Calculated properties

* Na₂₂Sb₇S₃₁ (No. 1): r2SCAN meta-GGA (remark: the magnetic order is undecided) maximum magnetic moment on an individual atom 0.20 μ_B, μ_0M_s 0.01 T, energy of the lowest non-ferromagnetic order relative to the ferromagnetic state 0.0 meV per magnetic atom
* La4As2Se3 (Immm): r2SCAN meta-GGA ΔE_f -2.06 eV atom⁻¹
* Sc2TiTa2N5 (R-3m), (01-12) surface: r2SCAN meta-GGA surface formation energy 2.04 J m-2
* V₃Ni₁₃Cu₂ (No. 65): r2SCAN meta-GGA bulk modulus B 225 GPa
* CaPbBi₂Te₅ (No. 156), (101̄3) surface plane: r2SCAN meta-GGA surface formation energy 0.10 J m-2
* Hf₂B₂O₇ (No. 62), (100) surface plane, against: SiC: HSE06, as a correction to r2SCAN HSE06 ionization potential 8.14 eV, HSE06 electron affinity 1.57 eV
* Ga₁₃SbAs₇P₇ (No. 146): HSE06 hybrid DFT ΔE_f -0.36 eV atom⁻¹
* La2NiMnO6 (P21/c): r2SCAN+U bulk modulus B 167 GPa
* RbW₂O₆ (No. 65): r2SCAN meta-GGA shear modulus G 49 GPa, modulus of elasticity 127 GPa
* WIr (No. 51), (100) surface plane: r2SCAN meta-GGA (remark: on the first side of (100), O next to W, H to Ir and W) r2SCAN H₂O* dissociation barrier 0.44 eV, r2SCAN final-state (FS) energy of H₂O split into neighbouring adsorbates -1.40 eV, DFT-r2SCAN transition-state energy for bond cleavage in H₂O -0.32 eV
* La2WO6 (I41/acd): HSE06 hybrid DFT calculated VBM–CBM gap 4.78 eV
* Ca₄Hf₃Ta₂N₁₀ (No. 12), compare: mixture: RPBE volume calculated with the RPBE functional 13.63 Å^3/atom, formation energy computed using the RPBE functional -1.206 eV atom⁻¹
* Mg₄ZrN₄ (No. 13): r2SCAN meta-GGA ρ 3.46 g cm⁻³, decomposition energy (negative if stable) 279 meV atom⁻¹, cohesive energy E_c 4.47 eV atom⁻¹
* HfTaN3 (R3c): r2SCAN meta-GGA ρ 11.09 g cm⁻³, decomposition energy (negative if stable) 39 meV atom⁻¹, cohesive energy E_c 7.25 eV atom⁻¹
* B₃As₂P (No. 36): HSE06 hybrid DFT calculated VBM–CBM gap 1.80 eV
* ordered Sr₀.₂₅Ca₀.₇₅HfO₃ (No. 146): r2SCAN meta-GGA bulk modulus B 163 GPa
* Li3La3Sb4 (I-43d), (110) surface: r2SCAN meta-GGA surface formation energy 0.56 J m-2
* LuVO₄ (No. 63): r2SCAN meta-GGA shear modulus G 42 GPa, modulus of elasticity 108 GPa
* pyrochlore Gd₂Hf₂O₇: r2SCAN meta-GGA calculated minimum direct band gap 3.99 eV
* RbCu₂TaSe₄ (No. 119): HSE06 hybrid DFT calculated VBM–CBM gap 2.73 eV
* ordered Ge₀.₂Si₀.₈C (No. 82): r2SCAN meta-GGA ρ 3.83 g cm⁻³, decomposition energy (negative if stable) 75 meV atom⁻¹, cohesive energy E_c 6.23 eV atom⁻¹
* Ni₃GaSb (No. 187): r2SCAN meta-GGA ρ 8.81 g cm⁻³, decomposition energy (negative if stable) -11 meV atom⁻¹, cohesive energy E_c 4.18 eV atom⁻¹, Fermi-level density of states 0.46 per eV per atom [measured: Ni3GaSb (ε, hexagonal, P63/mmc): density 8.56 g/cm³ (calculated from lattice parameters, X-ray density)]
* Sn₂Te₅ (No. 12): r2SCAN+rVV10 bulk modulus B 21 GPa
* Sc₃HfHgB₇ (No. 162), (0001) surface plane: r2SCAN meta-GGA surface formation energy 0.72 J m-2
* CaMg₂AlN₃ (No. 186): r2SCAN+rVV10 magnetic moment 0.00 Bohr magnetons per atom
* Tb₄MgNi (No. 216): r2SCAN meta-GGA bulk modulus B 52 GPa
* MnFe₃Pd₅ (No. 5): r2SCAN meta-GGA ΔE_f -0.15 eV atom⁻¹
* Ag₃As₂O₇ (No. 14): r2SCAN meta-GGA atomic volume 14.5 Å^3/atom
* Ba₁₁Ga₉C₆₀ (No. 38): r2SCAN+rVV10 ρ 3.92 g cm⁻³, decomposition energy (negative if stable) 45 meV atom⁻¹, cohesive energy E_c 6.59 eV atom⁻¹, Fermi-level density of states 0.26 per eV per atom
* La₃InHf₅Se₃S₁₀ (No. 12): r2SCAN meta-GGA shear modulus G 19 GPa, modulus of elasticity 51 GPa
* γ-Mg₂GeO₄, ion: Cu, by: interstitial, directions: 1: r2SCAN (on a learned potential's structures, which DFT didn't relax again where its forces were small, with any size correction from that potential's own relaxations) diffusion barrier of interstitial copper along the most favourable path 0.2 eV
* LaBi₂Se (No. 63): rev-vdW-DF2 atomic volume 31.5 Å^3/atom